Simulation summary

[r2SCAN+rVV10] individual Hf atom on the (110) surface of Nb: distance to the nearest Nb atom (at its lowest site) = 2.64 Å, height above the clean surface's outermost atom (at its lowest site) = 1.93 Å, Bader charge (at its lowest site) = 0.24 e, magnitude of its Hirshfeld spin moment (at its lowest site) = 0.00 μB